wurtzite GaN in P63mc, Zr on Ga's site, charge +1, no free-carrier scattering, 1e20 defects/cm³ by HSE06 (partly with r2SCAN force constants) + T-matrix and Boltzmann transport (remark: the same calculation in r2SCAN missed its lab check on dopants that give free carriers; from a small supercell, whose images affect the defect strongly) → mode-averaged phonon scattering rate at 1 THz due solely to defect-induced mass disorder 0.0042 ns⁻¹, mode-averaged phonon scattering rate at 1.5 THz due solely to defect-induced mass disorder 0.023 ns⁻¹, mode-averaged phonon scattering rate at 2 THz due solely to defect-induced mass disorder 0.081 ns⁻¹, mode-averaged phonon scattering rate at 3 THz due solely to defect-induced mass disorder 0.60 ns⁻¹, mode-averaged phonon scattering rate at 4 THz due solely to defect-induced mass disorder 4.4 ns⁻¹, mode-averaged phonon scattering rate at 6 THz due solely to defect-induced mass disorder 8.7 ns⁻¹
a-InGaZnO (In:Ga:Zn = 1:1:4), Zn atom (bonded to 5 O; to 4 O without the defect; 2.63 Å from the defect) at interstitial H (charge +1; as a hydroxyl; nearest metals Ga at 2.5 Å, Zn at 2.5 Å, Zn at 2.5 Å, Zn at 2.6 Å and Zn at 2.9 Å) by HSE06 on r2SCAN geometries (remark: such values missed their lab check; a learned potential made the glass) → ⁶⁷Zn NQCC (C_Q) 19.1 MHz
hydroxylated m-ZrO2(-111) with 4.5 bridging OH/nm², reaction Zr(NMe2)4 → Zr(NMe2)3* + NMe2* (Zr(NMe2)4 = tetrakis(dimethylamido)zirconium) at a full inhibitor layer of bis(dimethylamino)dimethylsilane (bound by SiMe2(NMe2)2 + H* → SiC4H12N* + C2H7N; 2.3 per nm²), 1.33 nm² supercell, gas pressure 10 Pa by transition-state theory on optB88-vdW//r2SCAN+rVV10 (remark: not checked against measurements; from a constrained structure, not a true saddle; the final products' energy is unknown; the reference layer relaxed to a lower form; with estimated vibrations) → log10 of the site-normalised net rate (s⁻¹) at 150 °C, parallel reactions not considered -66.5, log10 of the site-normalised net rate (s⁻¹) at 250 °C, parallel reactions not considered -55.3, log10 of the site-normalised net rate (s⁻¹) at 350 °C, parallel reactions not considered -47.8
the reaction Ru(acac)2(CO)2* + O* → Ru(CH3C(O)CHC(CH2)O)(acac)(CO)2* + OH* on Ru(0001), acac: acetylacetonate by harmonic transition-state theory on RPBE//rev-vdW-DF2 → base-10 logarithm of the per-site forward rate constant in s⁻¹ at 200 °C and unit coverages 3.2, base-10 logarithm of the per-site forward rate constant in s⁻¹ at 300 °C and unit coverages 4.9, base-10 logarithm of the per-site forward rate constant in s⁻¹ at 400 °C and unit coverages 6.1, log₁₀(k_−1/s⁻¹), reverse step, per site with θ = 1 for each reacting adsorbate, T = 300 °C 3.4
N on O's site in amorphous InGaZnO4, at an O site originally bonded to Ga at 2.02 Å, In at 2.11 Å, In at 2.16 Å, In at 2.29 Å, Fermi level at the conduction band minimum, against ½N2 and ½O2 by r2SCAN meta-GGA (remark: a learned potential made the glass; not checked against measurements, and a related check on crystals missed; one site in one model) → formation energy in charge state -1 4.19 eV
free pair of neutral chromium and indium atoms, spin treatment: unrestricted, state: lowest found by scalar-relativistic r2SCAN → difference between the numbers of majority- and minority-spin electrons at 0.7 Å 1, difference between the numbers of majority- and minority-spin electrons at 0.8 Å 1, difference between the numbers of majority- and minority-spin electrons at 0.9 Å 1, difference between the numbers of majority- and minority-spin electrons at 1 Å 3, difference between the numbers of majority- and minority-spin electrons at 1.1 Å 3, difference between the numbers of majority- and minority-spin electrons at 1.2 Å 5
[Zn(C2H3N3)(H2O)5]²⁺(aq), octahedral, singlet, ligand bound by 1 ring N, protonated at ring N; ligand, in any protonation state: 1,2,3-triazole by ωB97M-V/SMD//B3LYP-D4 with no outer waters → energy of the highest occupied molecular orbital -10.393 eV, lowest virtual orbital energy ε_L (possibly a diffuse state) 0.388 eV, continuum solvation free energy ΔG_solv -819.8 kJ/mol, dipole moment μ about the centre of mass 4.11 D
a-InGaZnO (In:Ga:Zn = 1:4:1), O vacancy holding one H (charge 0; as H on metal; the missing O was bonded to 1 In, 2 Ga and 1 Zn; nearest metals Ga at 1.8 Å, Zn at 2.1 Å, In at 2.3 Å, Ga at 2.5 Å and Ga at 3.5 Å) by HSE06 on r2SCAN geometries (remark: not checked against measurements; a learned potential made the glass; it may ionize in a larger cell; this form is never the stable one in HSE06) → second-moment width √M_2 of the full In, Ga and H ESR hyperfine envelope 106.5 mT, standard deviation σ of the entire In, Ga and H hyperfine pattern in ESR after removing the nucleus with the largest contribution 29.9 mT, participation ratio P of the spin distribution (~170-atom cell, whole cell = 1) 0.033